{"compound": "GaAs", "space_group": "F-43m", "system": "Ni on Ga's site at the perfect screw dislocation, Burgers vector 1/2⟨110⟩, line along ⟨110⟩, core structure: glide set, reconstructed with a double period, one defect per 16.0 Å of line", "method": "r2SCAN", "remark": "this method missed its lab check in Si", "dislocation binding energy of the defect with charge -1, positive if attractive [eV]": 0.49, "dislocation binding energy of the defect with charge 0, positive if attractive [eV]": 0.53}
{"compound": "cubic Ge", "space_group": "Fd-3m, cubic", "system": "Ag substituting for Ge at the 90° Shockley partial, Burgers vector 1/6⟨112⟩, line along ⟨110⟩, glide plane (111), core structure: glide set, with the single-period reconstruction, one defect per 16.1 Å of line", "method": "HSE06 on r²SCAN geometries", "remark": "the same calculation in r2SCAN missed its lab check in Si; an electronic state is unsure", "defect–dislocation interaction energy, attraction counted as positive, Fermi energy 0.04 eV above the valence band edge [eV]": 1.52, "defect–dislocation interaction energy, attraction counted as positive, Fermi energy 0.61 eV above the valence band edge [eV]": 1.44}
{"compound": "hexagonal SiC", "space_group": "P6_3mc, hexagonal", "system": "Si interstitial at a threading edge dislocation, 4H polytype, b = 1/3⟨11-20⟩, line direction [0001], slip plane (1-100), lowest-energy core found, defect spacing 10.1 Å along the line", "method": "HSE06 on r²SCAN geometries", "remark": "the same calculation in r2SCAN missed its lab check in Si; may not be converged with the cell's size; a better reconstructed core would probably bind less; may include the metastable core's own relaxation", "defect–dislocation interaction energy, attraction counted as positive, Fermi energy 0.97 eV above the valence band edge [eV]": 9.75, "defect–dislocation interaction energy, attraction counted as positive, Fermi energy 1.89 eV above the valence band edge [eV]": 11.19}
{"compound": "cubic Si", "space_group": "Fd-3m, cubic", "system": "interstitial vanadium atom at a 90° Shockley partial dislocation, Burgers vector 1/6⟨112⟩, line along ⟨110⟩, glide plane (111), core structure: glide set, with the single-period reconstruction, one defect per 15.4 Å of line", "method": "HSE06 on r²SCAN geometries", "remark": "the same calculation in r2SCAN missed its lab check; the clean core has a lower form, which was corrected for", "defect–dislocation interaction energy, attraction counted as positive, Fermi energy 0.1 eV above the valence band edge [eV]": 0.22, "defect–dislocation interaction energy, attraction counted as positive, Fermi energy 0.98 eV above the valence band edge [eV]": 0.62}
{"compound": "GaP", "space_group": "F-43m", "system": "Ga vacancy at the Ga core of the 30° Shockley partial, Burgers vector 1/6⟨112⟩, line along ⟨110⟩, glide plane (111), core structure: glide set, with its core atoms paired along the line, one defect per 15.4 Å of line", "method": "r2SCAN", "remark": "this method missed its lab check in Si; includes the potential of a charged line, which depends on the cell", "segregation energy from the bulk (charge state -2) to the dislocation core (charge state -1), Fermi level at mid-gap, sign chosen so that positive means attraction [eV]": 1.79, "dislocation binding energy of the defect with charge +2, positive if attractive [eV]": 2.31, "dislocation binding energy of the defect with charge +1, positive if attractive [eV]": 1.79, "dislocation binding energy of the defect with charge -1, positive if attractive [eV]": 2.13}
{"compound": "hexagonal AlN", "space_group": "P6_3mc, hexagonal", "system": "Y_Al at an (a+c)-type threading mixed dislocation, 1/3⟨11-23⟩(1-100) slip system, dislocation line along [0001], lowest-energy core configuration found, 1 defect per 10.0 Å of dislocation length", "method": "r2SCAN", "remark": "this method missed its lab check in Si; may not be converged with the cell's size", "defect–dislocation interaction energy, attraction counted as positive, Fermi energy 0.9 eV above the valence band edge [eV]": 2.66, "defect–dislocation interaction energy, attraction counted as positive, Fermi energy 3.58 eV above the valence band edge [eV]": 3.11}
{"compound": "cubic Ta", "space_group": "Im-3m, cubic", "system": "Ru_Ta at the 71° mixed 1/2⟨111⟩ dislocation, b = 1/2⟨111⟩, line direction ⟨111⟩, slip plane (110), defect spacing of 8.5 Å along the line", "method": "RPBE on PBEsol geometries", "remark": "the same calculation in r2SCAN missed its lab check", "dislocation binding energy E_b (E_b > 0 means attraction) [eV]": 0.33}
{"compound": "cubic CdTe", "space_group": "F-43m, cubic", "system": "substitutional Na on the Cd site at a perfect screw dislocation, Burgers vector 1/2⟨110⟩, line along ⟨110⟩, core structure: shuffle set, in the middle of a six-membered ring, one defect per 18.5 Å of line", "method": "r2SCAN", "remark": "this method missed its lab check in Si", "defect–dislocation interaction energy, attraction counted as positive, Fermi energy 0.12 eV above the valence band edge [eV]": 0.88, "defect–dislocation interaction energy, attraction counted as positive, Fermi energy 1.07 eV above the valence band edge [eV]": 0.58}
{"compound": "GaN", "space_group": "P63mc", "system": "interstitial O at the perfect basal screw dislocation, Burgers vector 1/3⟨11-20⟩, line along ⟨11-20⟩, core structure: shuffle set, in the middle of a six-membered ring, one defect per 12.7 Å of line", "method": "HSE06 on r²SCAN geometries", "remark": "the same calculation in r2SCAN missed its lab check in Si; the core shifts or is rebuilt, so it depends on the defects' spacing", "dislocation binding energy of the defect with charge 0, positive if attractive [eV]": 3.80}
{"compound": "cubic Au", "space_group": "Fm-3m, cubic", "system": "Zr_Au at the 1/2⟨110⟩ edge dislocation, b = 1/2⟨110⟩, line direction ⟨112⟩, slip plane (111), defect spacing of 10.0 Å along the line", "method": "RPBE on PBEsol geometries", "remark": "the same calculation in r2SCAN missed its lab check in other metals", "dislocation binding energy E_b (E_b > 0 means attraction) [eV]": 0.06}
{"compound": "cubic AlAs", "space_group": "F-43m, cubic", "system": "S substituting for As at the As core of a 90° Shockley partial, Burgers vector 1/6⟨112⟩, line along ⟨110⟩, glide plane (111), core structure: glide set, with the double-period reconstruction, one defect per 16.1 Å of line", "method": "HSE06 on r²SCAN geometries", "remark": "the same calculation in r2SCAN missed its lab check in Si; includes the potential of a charged line, which depends on the cell", "segregation energy from the bulk (charge state +1) to the dislocation core (charge state -1), Fermi level at mid-gap, sign chosen so that positive means attraction [eV]": 0.83, "dislocation binding energy of the defect with charge +1, positive if attractive [eV]": 0.07}
{"compound": "cubic AlSb", "space_group": "F-43m, cubic", "system": "O_Sb at the Al core of the 30° Shockley partial dislocation, Burgers vector 1/6⟨112⟩, line along ⟨110⟩, glide plane (111), core structure: glide set, with its core atoms paired along the line, one defect per 17.5 Å of line", "method": "r2SCAN", "remark": "this method missed its lab check in Si", "dislocation binding energy of the defect with charge 0, positive if attractive [eV]": 1.02}